1. MnCoAlB2 (Amm2), (010) surface, 7.2 Å film: DFT-r2SCAN (remark: doubtful) work function 4.7 eV
2. Cu$_{2}$C$_{3}$S$_{3}$ (P$\bar{1}$), point defect Sb$_\text{C}$ (site 1 of 3), substitution level 1/12: PET-OMAD-S (machine-learned potential) substitution energy 2.4 eV
3. Au$_{5}$Ag$_{2}$In$_{6}$Sb$_{2}$ (P1), point defect In$_\text{Sb}$ (q = 0) (4-fold site), simulation box of 30 atoms: DFT-PBEsol density of states within about 0.4 eV of the Fermi level 0.335 states/eV per atom
4. SnSi$_{3}$C$_{2}$Ge$_{2}$ (P3m1), point defect Vac$_\text{C}$ (q = 0) (site 1 of 4), 48-atom supercell, referenced to the pure elements: DFT-HSE06 (remark: doubtful: it includes the strain energy of another functional's geometry) formation energy 0.7 eV
5. rock-salt MgSe (Fm$\bar{3}$m), point defect Ir$_\text{Mg}$, substitution level 1/16: TPSS (remark: doubtful: the run may have ended in a false, metastable or unconverged electronic or spin state) net spin moment of the cell 0.002 μB, largest spin moment on one atom 0.006 μB
6. YHOS (P21/m), (010) surface, 5.8 Å film: r2SCAN+D3(BJ)-ATM surface energy 1.0 J/m2
7. CrCo$_{2}$ (Cmcm): DFT-PBEsol density of states within about 0.2 eV of the Fermi level 1.117 states/eV per atom, shear modulus (Hill average) 157.0 GPa, Young's modulus (Hill average) 399.8 GPa, Poisson's ratio (Hill average) 0.273, longitudinal speed of sound in a polycrystal 7.395 km/s, transverse speed of sound in a polycrystal 4.130 km/s
8. NiSe$_{2}$ (P$\bar{3}$m1), 2D form, thickness of 5 layers: r2SCAN+D3(BJ) density of states within about 0.2 eV of the Fermi level 0.418 states/eV per atom